DFT results

Q: What does HSE06 hybrid DFT give for a defect pair of a H interstitial and a Sn vacancy (Hᵢ–V_Sn) in rutile SnO₂ (charge -2, spin 1/2, about C1 symmetry, nucleus: Sn with 6 O at 1.95 to 2.09 Å, 4.74 Å from the atom with the most spin) (remark: the isotropic part lacks core polarization)?
A: The isotropic ¹¹⁹Sn hyperfine coupling constant A_iso is 12.2 MHz and the ¹¹⁹Sn dipolar hyperfine coupling T (A∥ = a_iso + 2T) is -0.91 MHz.